Relaxed structures from a DFT study of the aqueous equilibrium [La(C2H3O2)(H2O)8]²⁺ ⇌ [La(C2H3O2)(OH)(H2O)7]⁺ + H⁺; ligand, in any protonation state: acetate

They can include metastable forms and fragments. Learned potentials proposed many of the starting structures.

A dissolved species (2 C, 18 H, 1 La and 10 O atoms, charge +1, singlet), relaxed in B3LYP-D4 in a continuum of water:
31
pbc="F F F"
La 0.607 -0.09 0.429
O -1.77 0.628 -2.395
C -2.28 -0.238 -1.618
C -3.678 -0.739 -1.909
O -1.679 -0.681 -0.592
H -4.395 0.018 -1.55
H -3.832 -0.854 -2.992
H -3.882 -1.685 -1.391
O 2.676 1.276 0.046
O 3.052 -1.287 -0.171
O 1.584 -0.969 2.756
O 0.856 -0.218 -2.215
O 1.398 1.985 2.183
O 0.226 -2.731 0.463
O -0.471 2.154 -0.508
O -1.319 0.273 2.222
H 2.726 1.845 -0.735
H 3.493 -1.661 0.607
H 3.249 -0.307 -0.149
H 1.665 -0.185 3.325
H 1.028 -1.588 3.255
H 1.525 0.38 -2.581
H -0.017 0.156 -2.487
H 0.858 2.782 2.076
H 2.044 1.992 1.416
H 0.984 -3.275 0.197
H -0.496 -2.99 -0.132
H 0.183 2.779 -0.858
H -0.944 1.792 -1.298
H -2.183 0.401 1.798
H -1.208 1.036 2.811

A dissolved species (2 C, 16 H, 1 La and 9 O atoms, charge +1, singlet), relaxed in B3LYP-D4 in a continuum of water:
28
pbc="F F F"
La -0.444 -0.153 -0.339
O 1.63 0.446 0.953
C 2.877 0.575 0.72
C 3.715 1.22 1.806
O 3.428 0.206 -0.352
H 3.381 2.262 1.942
H 4.784 1.211 1.556
H 3.55 0.699 2.761
O 1.551 -0.829 -1.894
O -3.083 -0.321 0.04
O -0.969 1.383 -2.116
O -0.941 -0.743 2.246
O -1.068 2.096 0.927
O -0.769 -2.789 -0.265
O -1.536 -1.052 -2.856
H -1.302 -3.142 0.465
H -1.78 2.623 0.531
H -0.166 -1.046 2.744
H -1.604 2.104 -2.001
H -1.504 -0.052 -2.843
H 1.551 -0.411 -2.768
H -3.591 -0.414 -0.782
H 2.332 -0.44 -1.395
H -1.319 1.987 1.858
H -1.153 -3.173 -1.069
H -2.473 -1.283 -2.774
H -1.626 -1.41 2.416
H -3.473 0.446 0.49

A dissolved species (2 C, 14 H, 1 La and 8 O atoms, charge +1, singlet), relaxed in B3LYP-D4 in a continuum of water:
25
pbc="F F F"
La -0.228 0.124 0.614
O -0.756 -1.444 -1.485
C 0.449 -1.812 -1.623
C 0.821 -2.815 -2.689
O 1.356 -1.364 -0.849
H 1.79 -2.557 -3.14
H 0.045 -2.885 -3.462
H 0.931 -3.802 -2.21
O -0.52 2.625 1.522
O -1.124 -1.697 1.817
O -2.806 0.588 0.12
O 2.179 1.312 0.395
O 0.799 0.288 3.072
O -0.411 1.751 -1.53
H -3.03 1.497 -0.135
H -1.737 -2.311 1.39
H 2.423 1.935 1.097
H -0.927 2.729 2.396
H 0.811 -0.55 3.562
H -3.42 0.368 0.839
H -0.72 1.3 -2.332
H 2.934 0.707 0.32
H -1.004 3.236 0.944
H 1.701 0.638 3.145
H 0.443 2.139 -1.777

A dissolved species (2 C, 12 H, 1 La and 7 O atoms, charge +1, singlet), relaxed in B3LYP-D4 in a continuum of water:
22
pbc="F F F"
La -0.486 -0.157 0.322
O 2.093 0.129 0.642
C 2.123 1.33 0.225
C 3.423 2.096 0.238
O 1.058 1.901 -0.172
H 3.521 2.584 1.222
H 4.279 1.419 0.108
H 3.428 2.878 -0.533
O 0.421 -2.627 0.581
O -1.331 0.209 2.435
O -1.943 1.569 -1.026
O -0.474 -1.103 -2.184
O -2.789 -1.447 -0.038
H -0.212 -3.307 0.862
H 1.185 -2.732 1.171
H -2.053 0.056 3.057
H -2.905 1.554 -0.899
H -1.689 2.504 -0.962
H -0.425 -2.065 -2.296
H -1.193 -0.817 -2.769
H -3.216 -1.843 0.738
H -2.814 -2.134 -0.722

A dissolved species (2 C, 16 H, 1 La and 9 O atoms, charge +1, singlet), relaxed in B3LYP-D4 in a continuum of water:
28
pbc="F F F"
La 0.507 0.259 0.484
O -1.187 -1.449 -0.338
C -1.749 -1.581 -1.47
C -2.686 -2.751 -1.676
O -1.538 -0.794 -2.442
H -2.128 -3.547 -2.197
H -3.531 -2.464 -2.318
H -3.049 -3.151 -0.72
O 1.159 -0.33 -2.045
O -0.511 -0.934 2.615
O 2.531 -0.994 0.831
O -1.048 1.632 -1.22
O -0.76 2.153 1.862
O 2.21 0.767 2.711
O 1.943 2.368 -0.225
H 0.253 -0.476 -2.409
H 1.523 0.415 -2.548
H 0.086 -1.004 3.376
H -0.831 -1.837 2.457
H 3.214 -1.107 0.156
H -1.851 1.992 -0.814
H -1.348 0.869 -1.773
H -0.656 3.056 1.524
H -0.531 2.209 2.804
H 2.707 1.591 2.601
H 2.666 0.098 2.123
H 2.903 2.234 -0.278
H 1.698 2.777 -1.07

A dissolved species (2 C, 14 H, 1 La and 8 O atoms, charge +1, singlet), relaxed in B3LYP-D4 in a continuum of water:
25
pbc="F F F"
La -0.436 0.035 -0.621
O 0.739 -1.053 1.49
C 1.123 0.046 2.002
C 1.927 0.029 3.281
O 0.869 1.152 1.433
H 1.669 -0.842 3.898
H 2.995 -0.047 3.012
H 1.786 0.959 3.849
O 2.085 -0.261 -1.383
O -2.482 -1.111 0.64
O -1.033 -0.061 -2.886
O -0.066 -2.573 -1.111
O 0.475 2.427 -1.396
O -2.325 1.838 -0.198
H 0.033 2.825 -2.162
H 2.281 -1.123 -1.783
H -2.225 -1.879 1.174
H -3.229 1.53 -0.026
H 0.041 -3.134 -0.327
H -0.716 -0.394 -3.735
H 0.477 3.119 -0.717
H 2.394 0.395 -2.028
H -2.417 2.555 -0.846
H -0.755 -3.005 -1.64
H -3.209 -1.427 0.08

A dissolved species (2 C, 12 H, 1 La and 7 O atoms, charge +1, singlet), relaxed in B3LYP-D4 in a continuum of water:
22
pbc="F F F"
La 0.059 0.465 0.404
O 1.497 -1.555 -0.427
C 1.359 -1.281 -1.661
C 1.988 -2.177 -2.7
O 0.67 -0.276 -2.025
H 1.294 -3.012 -2.895
H 2.931 -2.601 -2.33
H 2.15 -1.637 -3.643
O 0.207 -1.015 2.581
O -1.414 1.817 2.156
O -2.227 -0.923 0.476
O -1.483 1.968 -1.138
O 1.665 2.017 0.928
H 0.288 -0.537 3.422
H 2.091 2.767 1.359
H -2.38 1.763 2.075
H -2.495 -1.3 1.329
H -1.678 2.866 -0.824
H -1.192 2.077 -2.057
H -1.221 2.762 2.261
H -3.031 -0.517 0.115
H 0.922 -1.671 2.592

A dissolved species (2 C, 10 H, 1 La and 6 O atoms, charge +1, singlet), relaxed in B3LYP-D4 in a continuum of water:
19
pbc="F F F"
La 0.153 -0.791 -0.056
O 0.084 1.473 1.245
C 0.5 2.168 0.265
C 0.604 3.667 0.388
O 0.802 1.605 -0.836
H 0.672 3.977 1.439
H 1.464 4.045 -0.182
H -0.308 4.109 -0.048
O 0.387 -1.169 -2.649
O -0.641 -1.496 2.351
O -2.068 -2.063 -0.61
O 2.034 -2.1 0.261
H -0.244 -0.741 -3.249
H -2.405 -2.691 0.05
H 2.79 -1.836 0.805
H -0.721 -2.443 2.545
H -2.109 -2.535 -1.457
H -1.453 -1.095 2.701
H 0.46 -2.084 -2.964

A dissolved species with 12 outer waters (2 C, 42 H, 1 La and 22 O atoms, charge +1, singlet), relaxed in B3LYP-D4 in a continuum of water:
67
pbc="F F F"
La 0.026 -0.125 0.659
O -2.192 0.396 -2.476
C -2.762 -0.418 -1.689
C -4.081 -1.039 -2.093
O -2.279 -0.728 -0.555
H -4.881 -0.589 -1.483
H -4.3 -0.862 -3.154
H -4.074 -2.117 -1.88
O 2.05 1.367 0.417
O 2.136 -1.643 0.061
O 1.136 -0.995 3.011
O 0.365 -0.512 -1.991
O -0.04 1.867 2.417
O -0.475 -2.806 0.781
O -1.017 2.013 -0.631
O -1.877 -0.401 2.51
H 2.811 0.967 -0.034
H 2.417 -2.322 0.697
H 2.94 -1.23 -0.327
H 1.907 -0.368 3.093
H 0.548 -0.799 3.755
H 1.13 -0.083 -2.451
H -0.449 -0.104 -2.363
H -0.933 2.174 2.687
H 0.504 2.661 2.223
H 0.305 -3.202 1.231
H -0.386 -3.052 -0.176
H -0.26 2.51 -1.02
H -1.436 1.541 -1.394
H -2.639 -0.948 2.202
H -2.269 0.466 2.75
O 2.439 0.836 -3.112
H 2.494 0.912 -4.093
H 2.134 1.706 -2.765
O 4.073 -0.17 -1.188
H 4.962 -0.444 -1.457
H 3.621 0.158 -2.003
O 2.544 0.989 -5.866
H 2.53 0.11 -6.277
H 3.355 1.401 -6.203
O 3.161 0.733 2.789
H 2.759 1.037 1.924
H 3.12 1.504 3.374
O -3.182 3.244 0.494
H -3.111 4.207 0.419
H -2.367 2.886 0.06
O -2.709 2.224 2.95
H -2.989 2.671 2.108
H -3.154 2.686 3.675
O 1.383 2.89 -1.614
H 1.687 2.356 -0.808
H 1.756 3.777 -1.506
O 1.821 -3.474 2.196
H 1.978 -4.19 2.828
H 1.638 -2.66 2.725
O -3.894 -1.851 1.325
H -3.383 -1.528 0.543
H -3.576 -2.771 1.462
O -0.257 -3.178 -1.914
H 0.486 -3.74 -2.18
H 0.055 -2.251 -2.052
O 1.893 3.713 1.663
H 1.598 4.373 1.019
H 2.087 2.894 1.126
O -2.609 -4.313 1.639
H -1.797 -3.818 1.368
H -2.467 -4.537 2.571

A dissolved species with 12 outer waters (2 C, 42 H, 1 La and 22 O atoms, charge +1, singlet), relaxed in B3LYP-D4 in a continuum of water:
67
pbc="F F F"
La -0.291 -0.146 -0.359
O -2.858 0.17 -3.091
C -3.257 -0.705 -2.274
C -4.64 -1.301 -2.419
O -2.546 -1.103 -1.293
H -5.288 -0.859 -1.645
H -5.071 -1.087 -3.405
H -4.611 -2.386 -2.242
O 1.543 1.521 -0.686
O 2.236 -1.112 -0.83
O 0.471 -0.887 2.059
O -0.086 -0.466 -2.957
O 1.337 3.067 1.456
O -0.404 -2.765 -0.291
O -1.493 1.966 -1.433
O -2.311 0.489 1.188
H 1.172 2.171 -1.302
H 2.601 -1.457 0.018
H 2.486 -0.17 -0.883
H 0.584 -0.093 2.646
H -0.253 -1.438 2.454
H 0.559 0.131 -3.403
H -0.981 -0.169 -3.231
H 0.429 3.408 1.294
H 1.485 2.462 0.665
H 0.376 -3.377 -0.235
H -1.027 -3.167 -0.912
H -0.905 2.49 -2.033
H -2.097 1.484 -2.044
H -2.83 -0.316 1.387
H -2.207 0.995 2.027
O 1.811 -4.33 -0.09
H 2.21 -4.083 -0.954
H 2.252 -3.742 0.561
O 0.127 3.294 -3.169
H 0.69 4.017 -2.852
H 0.745 2.635 -3.568
O 2.68 -3.218 -2.518
H 3.617 -3.294 -2.753
H 2.602 -2.358 -2.041
O 3.713 1.755 -2.246
H 2.991 1.669 -1.557
H 4.339 1.041 -2.053
O -1.395 3.668 0.91
H -1.69 3.198 1.716
H -1.56 3.048 0.171
O -1.823 2.142 3.283
H -0.901 1.882 3.542
H -2.339 2.202 4.1
O 0.753 1.387 3.47
H 1.378 1.445 4.228
H 1.068 2.027 2.772
O 2.445 1.45 5.661
H 3.322 1.08 5.471
H 2.627 2.347 5.984
O 2.731 -2.285 1.589
H 3.441 -2.137 2.231
H 1.936 -1.791 1.921
O -1.573 -2.414 3.014
H -2.266 -2.377 2.315
H -1.317 -3.347 3.068
O -3.465 -2.071 1.028
H -3.231 -1.834 0.091
H -4.424 -2.206 1.052
O 1.757 1.269 -4.078
H 2.055 1.2 -4.998
H 2.573 1.383 -3.526

A dissolved species with 12 outer waters (2 C, 36 H, 1 La and 19 O atoms, charge +1, singlet), relaxed in B3LYP-D4 in a continuum of water:
58
pbc="F F F"
La -0.079 0.101 1.48
O 2.533 0.105 1.848
C 2.698 1.358 1.734
C 4.079 1.954 1.744
O 1.683 2.11 1.581
H 4.093 2.876 2.341
H 4.819 1.238 2.123
H 4.342 2.226 0.708
O 0.612 -2.425 1.243
O -0.967 -0.377 3.654
O -1.487 1.951 0.303
O 0.517 -0.11 -1.109
O -2.329 -1.006 0.779
H 0.107 -3.099 1.771
H 1.571 -2.561 1.447
H -0.376 -0.571 4.395
H -1.759 1.56 -0.561
H -1.086 2.823 0.069
H 0.566 -1.056 -1.375
H -0.305 0.232 -1.543
H -2.634 -1.607 1.493
H -2.426 -1.466 -0.089
O -0.845 -4.203 2.668
H -1.237 -4.876 2.091
H -1.594 -3.602 2.917
O 0.754 3.419 -2.889
H 0.32 3.781 -2.084
H 1.431 2.791 -2.541
O 0.272 -2.827 -1.421
H 0.864 -3.489 -1.807
H 0.424 -2.846 -0.441
O -0.39 4.333 -0.508
H 0.375 4.594 0.071
H -0.984 5.099 -0.531
O 3.326 -2.463 1.658
H 3.267 -1.488 1.792
H 3.639 -2.819 2.503
O 1.789 4.73 1.034
H 1.639 5.222 1.855
H 1.822 3.773 1.303
O -1.005 1.933 -4.343
H -0.373 2.517 -3.843
H -1.605 2.541 -4.801
O -2.648 -2.277 3.202
H -3.389 -2.278 3.825
H -2.014 -1.521 3.483
O 2.544 1.586 -1.809
H 3.102 1.161 -2.477
H 1.87 0.905 -1.565
O -1.91 0.681 -2.1
H -2.193 -0.256 -2.191
H -1.712 1.052 -2.994
O -2.355 -2.013 -1.759
H -3.004 -2.658 -2.122
H -1.474 -2.447 -1.771
O -4.284 -3.709 -2.778
H -4.609 -4.357 -2.134
H -3.987 -4.244 -3.532

A dissolved species with 12 outer waters (2 C, 36 H, 1 La and 19 O atoms, charge +1, singlet), relaxed in B3LYP-D4 in a continuum of water:
58
pbc="F F F"
La 0.936 0.471 0.171
O 3.569 0.517 0.534
C 3.704 1.77 0.373
C 5.074 2.393 0.377
O 2.676 2.49 0.174
H 5.036 3.414 0.781
H 5.787 1.779 0.941
H 5.42 2.455 -0.668
O 1.599 -1.94 0.968
O 0.068 1.214 2.27
O -0.062 2.196 -1.521
O 1.29 -0.75 -2.161
O -1.486 -0.558 -0.074
H 0.931 -2.358 1.579
H 2.48 -1.973 1.415
H -0.638 1.879 2.207
H -0.975 2.529 -1.307
H 0.515 2.987 -1.656
H 1.189 -1.722 -2.073
H 0.618 -0.442 -2.815
H -2.124 -0.329 0.645
H -1.46 -1.552 -0.085
O 1.054 -3.367 -1.28
H 1.408 -2.973 -0.443
H 1.607 -4.138 -1.475
O -1.124 -0.64 3.57
H -1.052 -0.495 4.524
H -0.592 0.116 3.104
O 4.109 -1.656 2.043
H 4.148 -0.824 1.516
H 4.797 -2.228 1.671
O -0.585 0.554 -3.71
H -0.392 1.257 -3.049
H -1.444 0.191 -3.4
O -3.512 -3.12 -2.105
H -3.35 -3.599 -2.932
H -3.357 -2.169 -2.323
O -3.172 0.059 2.005
H -4.028 -0.378 2.126
H -2.572 -0.273 2.725
O -2.877 -0.438 -2.426
H -3.619 0.183 -2.375
H -2.417 -0.376 -1.55
O -0.414 -3.005 2.404
H -0.99 -3.12 1.622
H -0.733 -2.186 2.858
O -2.575 2.707 1.767
H -3.149 3.296 2.28
H -2.919 1.794 1.924
O -1.505 -3.269 -0.217
H -2.22 -3.343 -0.894
H -0.661 -3.452 -0.688
O -2.564 2.992 -0.939
H -3.171 2.325 -1.295
H -2.634 2.906 0.046
O 1.769 4.24 -1.666
H 2.3 4.244 -2.477
H 2.291 3.712 -1.015
